Simulation summary

Within DFT-r2SCAN, BaSr2MgAs2O in I4mm (on the lattice of BaSr2MgSb2O) is found to have a calculated band gap of 0.68 eV.

Within DFT-PBEsol, Cd4Zn2S3Te3 in Cm (+1% biaxial strain in the (001) plane) (remark: doubtful: the gap is so narrow that the bands may be crossed or inverted) is found to have a calculated band gap of 0.12 eV.